{"formula": "half-Heusler HfPtGe", "xc": "PW91", "formation energy [eV per atom]": -0.98}
{"formula": "TiWTe8", "sg": "P422", "xc": "r²SCAN", "remark": "doubtful: it includes the strain energy of another functional's geometry", "formation energy [eV per atom]": -0.21}